Simulation summary

r2SCAN gives germanium containing 10^20.25 gallium atoms per cm³ and grown at 600 °C (remark: in holes, at the solubility limit) a log10 of the doping limit in cm⁻³ of 20.75.